DFT results

BeZn3S3Se (R3m)
functional: PET-OMat-S+D3(BJ) (machine-learned potential)
elastic stiffness constant C44: 33.30 GPa
ν (Hill average): 0.291
longitudinal wave velocity of the polycrystalline aggregate: 5.484 km s⁻¹
transverse elastic wave velocity in the polycrystal: 2.976 km s⁻¹
θD^el: 372.5 K

InAl4N5 (I-4m2)
functional: MACE-MPA-0 (machine-learned potential)
elastic stiffness constant C44: 129.0 GPa
ν (Hill average): 0.283
empirically predicted hardness HV: 14.40 GPa
longitudinal wave velocity of the polycrystalline aggregate: 8.655 km s⁻¹
transverse elastic wave velocity in the polycrystal: 4.761 km s⁻¹
θD^el: 698.8 K

MgSc2SiO6 (R3)
functional: SevenNet-0 (machine-learned potential)
elastic stiffness constant C44: 85.47 GPa
ν (Hill average): 0.284
longitudinal wave velocity of the polycrystalline aggregate: 8.654 km s⁻¹
transverse elastic wave velocity in the polycrystal: 4.753 km s⁻¹
θD^el: 724.3 K

Sc2SrSnO6 (R3)
functional: rigid-ion Morse (force field)
elastic stiffness constant C44: 72.17 GPa
ν (Hill average): 0.298
longitudinal wave velocity of the polycrystalline aggregate: 7.045 km s⁻¹
transverse elastic wave velocity in the polycrystal: 3.778 km s⁻¹
θD^el: 535.0 K

YHf2N3 (P-3m1)
functional: SevenNet-0 (machine-learned potential)
elastic stiffness constant C44: 111.5 GPa
ν (Hill average): 0.300
longitudinal wave velocity of the polycrystalline aggregate: 5.631 km s⁻¹
transverse elastic wave velocity in the polycrystal: 3.008 km s⁻¹
θD^el: 430.6 K

RuNiZn2 (P4/mmm)
functional: HSE06
elastic stiffness constant C44: 116.2 GPa

ordered Ti0.5Zr0.5VSi (I4mm)
functional: MACE-MPA-0 (machine-learned potential)
elastic stiffness constant C44: 88.64 GPa
ν (Hill average): 0.265

Ga3Al3B2Sb8 (R3m)
functional: PET-MAD-S 1.6 (machine-learned potential)
elastic stiffness constant C44: 31.70 GPa
ν (Hill average): 0.246
empirically predicted hardness HV: 5.250 GPa
longitudinal wave velocity of the polycrystalline aggregate: 4.513 km s⁻¹
transverse elastic wave velocity in the polycrystal: 2.619 km s⁻¹
θD^el: 290.9 K

Y2IrCuC (P4/mmm)
functional: PET-OMat-S (machine-learned potential)
elastic stiffness constant C44: 35.46 GPa
ν (Hill average): 0.287
longitudinal wave velocity of the polycrystalline aggregate: 4.962 km s⁻¹
transverse elastic wave velocity in the polycrystal: 2.713 km s⁻¹
θD^el: 338.1 K

Al4NPAs2 (P-4m2)
functional: PET-OMAD-S (machine-learned potential)
elastic stiffness constant C44: 55.87 GPa
ν (Hill average): 0.285
empirically predicted hardness HV: 6.710 GPa
longitudinal wave velocity of the polycrystalline aggregate: 6.575 km s⁻¹
transverse elastic wave velocity in the polycrystal: 3.605 km s⁻¹
θD^el: 453.4 K

Sr2FeAuO6 (R-3)
functional: MACE-MPA-0 (machine-learned potential)
remark: not the ground state
elastic stiffness constant C44: 39.98 GPa
ν (Hill average): 0.389
longitudinal wave velocity of the polycrystalline aggregate: 5.030 km s⁻¹
transverse elastic wave velocity in the polycrystal: 2.146 km s⁻¹
θD^el: 307.1 K

In5AlSb4As2 (P3m1)
functional: PBEsol
elastic stiffness constant C44: 18.15 GPa
ν (Hill average): 0.303
empirically predicted hardness HV: 3.215 GPa
longitudinal wave velocity of the polycrystalline aggregate: 3.722 km s⁻¹
transverse elastic wave velocity in the polycrystal: 1.978 km s⁻¹
θD^el: 208.4 K

Cd2Zn3S3Te2 (R3m)
functional: PBEsol
elastic stiffness constant C44: 17.03 GPa
ν (Hill average): 0.338
longitudinal wave velocity of the polycrystalline aggregate: 4.006 km s⁻¹
transverse elastic wave velocity in the polycrystal: 1.983 km s⁻¹
θD^el: 227.5 K

PtCd5 (P-62m)
functional: PET-OMat-S (machine-learned potential)
elastic stiffness constant C44: 22.98 GPa
ν (Hill average): 0.378
longitudinal wave velocity of the polycrystalline aggregate: 3.136 km s⁻¹
transverse elastic wave velocity in the polycrystal: 1.390 km s⁻¹
θD^el: 171.9 K

Ag2MnPbSe4 (I-42m)
functional: PET-OMat-S (machine-learned potential)
elastic stiffness constant C44: 9.37 GPa
ν (Hill average): 0.443
longitudinal wave velocity of the polycrystalline aggregate: 2.941 km s⁻¹
transverse elastic wave velocity in the polycrystal: 0.939 km s⁻¹
θD^el: 104.7 K

Ca2AuCu (P4/mmm)
functional: MACE-MPA-0 (machine-learned potential)
elastic stiffness constant C44: 23.13 GPa
ν (Hill average): 0.275
longitudinal wave velocity of the polycrystalline aggregate: 3.454 km s⁻¹
transverse elastic wave velocity in the polycrystal: 1.926 km s⁻¹
θD^el: 223.0 K